Calculated properties

HSE06-D3(BJ)//r²SCAN+rVV10 predicts that the reaction O-H* + Ru(PhEt)(Et-chd) → O-Ru(PhEt)(Et-chd·H)* (Ru(PhEt)(Et-chd) = (1-ethyl-1,4-cyclohexadiene)(ethylbenzene)ruthenium) at a full inhibitor layer of acetic acid (bound by AcOH + OH* → C2H3O2* + H2O; 0.7 per nm²) on methylated amorphous SiO2 (a model of SiOCH), with 2.8 Si-CH3 and 1.4 OH per nm² (1.45 nm² cell) (remark: not checked against measurements; one patch of a glass that a learned potential made; the slab may have a lower form) has an E_TS relative to the separated reactants of 1.13 eV, a shift of the transition-state energy by the inhibitor, inhibited less uninhibited surface, each at its best site of 0.63 eV and an adsorbed-product state energy with respect to the isolated reactants of 0.24 eV. r²SCAN+rVV10 gives the reaction BuCHCH2 → C6H11* + H* (by C-H scission, with the H going to the surface's N; BuCHCH2 = 1-hexene) on TiN(100) (clean surface) (1.16 nm² cell) (remark: this method missed its lab check on barriers) an E_TS relative to the separated reactants of 0.28 eV. r²SCAN on r²SCAN+rVV10 geometries predicts that the reaction As-As + H2O → As-OH + H-As of one molecule with one As-As bond in As2Se3 glass (at one 2.52 Å bond picked for a low transition state, with the attacked As bonded to 2 Se and 1 As, and the leaving As to 2 Se and 1 As at angles of 86° and 96° to the bond) (remark: barely checked against measurements; a learned potential made the glass; other bonds change too; probably about 0.2 eV too low, to judge by coupled cluster on molecules; the highest of 2 saddles; includes a lasting rearrangement of the glass) has an E(TS) − E(free molecule) − E(empty glass) of 1.41 eV. rev-vdW-DF2//r²SCAN+rVV10 gives the reaction N-H* + Hf(NMe2)4 → N-Hf(NMe2)3* + HNMe2 (Hf(NMe2)4 = tetrakis(dimethylamido)hafnium) at a full inhibitor layer of (dimethylamino)trimethylsilane (bound by SiMe3(NMe2) + H* → SiC3H9* + C2H7N; 2.0 per nm²) on OH/NH-covered β-Si3N4(0001), with 6.0 OH nm⁻² and 6.0 NH nm⁻² (1.50 nm² cell) (remark: not checked against measurements; from a constrained structure, not a true saddle; the slab has a lower form) an E_TS relative to the separated reactants of 5.61 eV, an activation barrier from the adsorbed state of 6.07 eV and a shift of the transition-state energy by the inhibitor, inhibited less uninhibited surface, each at its best site of 5.76 eV. optB88-vdW//r²SCAN+rVV10 gives the reaction HfCl4 → HfCl3* + Cl* at a full inhibitor layer of 3-hexyne (bound by hexyne → C6H9* + ½ H2; 3.2 per nm²), less one molecule per cell, on bare Ru(0001) surface (1.57 nm² cell) (remark: not checked against measurements; the top may be a constrained point on the way into the layer) an E_TS relative to the separated reactants of -0.18 eV and a shift of the transition-state energy by the inhibitor, inhibited less uninhibited surface, each at its best site of 2.06 eV. r²SCAN+rVV10 predicts that the reaction O-[C5H15N2Si]* + MoO2Cl2 → O-MoOCl2(O[C5H15N2Si])* at a full inhibitor layer of tris(dimethylamino)(methyl)silane (bound by SiMe(NMe2)3 + H* → SiC5H15N2* + C2H7N; 1.8 per nm²) on amorphous Al2O3 with 7.2 OH per nm² (1.11 nm² cell) (remark: not checked against measurements; one patch of a glass that a learned potential made; other bonds change too; the slab has a lower form) has an E_TS relative to the separated reactants of 0.02 eV, an activation barrier from the adsorbed state of 1.29 eV and an adsorbed-product state energy with respect to the isolated reactants of -0.77 eV. r²SCAN+rVV10 gives the reaction Hf(NMe2)4 → C8H23HfN4* + H* (by C-H scission; Hf(NMe2)4 = tetrakis(dimethylamido)hafnium) at a full inhibitor layer of trimethoxy(phenyl)silane (bound by SiPh(OMe)3 → SiC9H13O3* + ½ H2; 1.3 per nm²) on bare W(110) surface (1.48 nm² cell) (remark: not checked against measurements) an E_TS relative to the separated reactants of -0.29 eV, an activation barrier from the adsorbed state of 0.80 eV and a shift of the transition-state energy by the inhibitor, inhibited less uninhibited surface, each at its best site of 3.33 eV. rev-vdW-DF2//r²SCAN+rVV10 predicts that the reaction O-H* + HfI4 → O-HfI3* + HI at a full inhibitor layer of trimethoxy(propyl)silane (bound by Si(nPr)(OMe)3 + H* → SiC5H13O2* + CH4O; 2.5 per nm²), less one molecule per cell, on non-crystalline HfO2 with 6.7 surface OH groups per square nanometer (1.19 nm² cell) (remark: not checked against measurements; from a constrained structure, not a true saddle; one patch of a glass that a learned potential made; the constraint may raise the top; the true top may be higher) has an E_TS relative to the separated reactants of -0.12 eV, an activation barrier from the adsorbed state of 1.04 eV and a shift of the transition-state energy by the inhibitor, inhibited less uninhibited surface, each at its best site of 1.60 eV.